intermetallic TiPd2In (space group P63/mmc), (10-10) facet, thickness t = 3.8 Å
functional: r2SCAN+SOC
remark: doubtful: it includes the strain energy of another functional's geometry
surface energy σ: 1.77 J m⁻²

Mg2TaN3 (magnesium tantalum nitride) (space group C2/m), (010) facet, thickness t = 9.2 Å
functional: DFT-HSE06
remark: doubtful: it includes the strain energy of another functional's geometry
surface energy σ: 3.24 J m⁻²

AuCu (space group Pm-3m), (110) surface, 10.8 Å film
functional: MACE-MPA-0 (machine-learned potential)
surface energy σ: 0.90 J m⁻²

intermetallic V5Ru2 (space group C2/m), (100) facet, thickness t = 4.6 Å
functional: DFT-r2SCAN
surface energy σ: 3.38 J m⁻²

Hf2NiAsP (space group P63/mmc), (10-10) surface, 9.8 Å film
functional: DFT-HSE06
remark: doubtful: it includes the strain energy of another functional's geometry
surface energy σ: 2.03 J m⁻²

V3Mo4 (space group I4/mmm), (100) surface, 7.6 Å film
functional: DFT-PBEsol
surface energy σ: 3.47 J m⁻²

intermetallic PtCuAl (space group P-3m1), (11-20) facet, thickness t = 8.5 Å
functional: vdW-DF2
remark: doubtful: it includes the strain energy of another functional's geometry
surface energy σ: 0.77 J m⁻²

EuRh2Ge2 (europium rhodium germanide) (space group I4/mmm), (100) facet, thickness t = 6.2 Å
functional: DFT-HSE06
remark: doubtful: it includes the strain energy of another functional's geometry
surface energy σ: 1.45 J m⁻²

intermetallic YPt2Al (space group R-3m), (11-20) facet, thickness t = 4.3 Å
functional: r2SCAN+D3(BJ)+SOC
surface energy σ: 1.79 J m⁻²

SrY4Se5 (strontium yttrium selenide) (space group C2/m), (110) facet, thickness t = 7.7 Å
functional: r2SCAN+SOC
remark: doubtful: it includes the strain energy of another functional's geometry
surface energy σ: 0.95 J m⁻²

CdHg4ZnS6 (cadmium mercury zinc sulfide) (space group Cm), (010) facet, thickness t = 18.4 Å
functional: PET-OMat-S (machine-learned potential)
surface energy σ: 0.18 J m⁻²

MnP-type zirconium monotelluride (space group Pnma), (110) facet, thickness t = 6.7 Å
functional: DFT-PBEsol
remark: doubtful: the cells may differ in a second way, such as a distortion that only some of them made, so their differences needn't come from the stated change
surface energy σ: 1.18 J m⁻²

CoFe (space group Pm-3m), (110) surface, 4.0 Å film
functional: PET-OMat-S (machine-learned potential)
surface energy σ: 2.28 J m⁻²

intermetallic FeRh2In (space group Fm-3m), (110) facet, thickness t = 6.5 Å
functional: MACE-MPA-0 (machine-learned potential)
surface energy σ: 1.40 J m⁻²

ZrNiGe (space group P63mc), (10-10) surface, 10.6 Å film
functional: DFT-PBEsol
surface energy σ: 2.43 J m⁻²

RbHgTlCl6 (rubidium mercury thallium chloride) (space group P312), (11-20) facet, thickness t = 10.2 Å
functional: MACE-MPA-0 (machine-learned potential)
surface energy σ: 0.05 J m⁻²

intermetallic CaZnSn (space group F-43m), (110) facet, thickness t = 11.7 Å
functional: vdW-DF-cx
remark: doubtful: it includes the strain energy of another functional's geometry
surface energy σ: 0.99 J m⁻²

BaCaCdAsBi (space group Cmc21), (100) facet, thickness t = 9.1 Å
functional: SG4
remark: doubtful: it includes the strain energy of another functional's geometry
surface energy σ: 0.66 J m⁻²

intermetallic TaCo4Al3 (space group I4/mmm), (100) facet, thickness t = 8.2 Å
functional: DFT-HSE06
remark: doubtful: it includes the strain energy of another functional's geometry
surface energy σ: 2.11 J m⁻²

HfTiAuCu (space group P4mm), (110) surface, 11.6 Å film
functional: r2SCAN+SOC
remark: doubtful: it includes the strain energy of another functional's geometry
surface energy σ: 1.80 J m⁻²

Co3Ni2O8 (space group C2/m), (100) surface, 13.3 Å film
functional: MACE-MPA-0 (machine-learned potential)
surface energy σ: 1.03 J m⁻²

intermetallic Ti2Pd2Ag (space group P4/mbm), (100) facet, thickness t = 3.7 Å
functional: HISS
remark: doubtful: it includes the strain energy of another functional's geometry
surface energy σ: 1.75 J m⁻²

intermetallic Ca4Zn3In (space group I4/mmm), (100) facet, thickness t = 10.4 Å
functional: N12
remark: doubtful: it includes the strain energy of another functional's geometry
surface energy σ: 0.75 J m⁻²

intermetallic BaIrIn2 (space group Cmcm), (110) facet, thickness t = 8.2 Å
functional: HSEsol+SOC
remark: doubtful: it includes the strain energy of another functional's geometry
surface energy σ: 1.00 J m⁻²

Ga4AlAsSb4 (space group Cm), (010) facet, thickness t = 4.3 Å
functional: DFT-r2SCAN
surface energy σ: 0.47 J m⁻²

Hf5C4N (space group C2/m), (100) facet, thickness t = 4.7 Å
functional: HISS
remark: doubtful: it includes the strain energy of another functional's geometry
surface energy σ: 4.76 J m⁻²

VIr2Al8 (space group Immm), (001) surface, 11.1 Å film
functional: DFT-PBEsol
surface energy σ: 2.13 J m⁻²

PdCu5 (space group Cmmm), (100) surface, 7.3 Å film
functional: r2SCAN+SOC
remark: doubtful: it includes the strain energy of another functional's geometry
surface energy σ: 1.74 J m⁻²

intermetallic BaAuIn3 (space group I4mm), (100) facet, thickness t = 9.5 Å
functional: DFT-PBEsol
surface energy σ: 0.73 J m⁻²

LaCoSb2 (lanthanum cobalt antimonide) (space group P4/nmm), (100) facet, thickness t = 8.7 Å
functional: HISS
remark: doubtful: it includes the strain energy of another functional's geometry
surface energy σ: 0.93 J m⁻²

intermetallic Zr2ZnIn (space group Pmmm), (110) facet, thickness t = 7.4 Å
functional: WC
surface energy σ: 1.70 J m⁻²

Y4ScAs5 (yttrium scandium arsenide) (space group I4/m), (001) facet, thickness t = 8.5 Å
functional: DFT (LDA)
remark: doubtful: it includes the strain energy of another functional's geometry
surface energy σ: 0.89 J m⁻²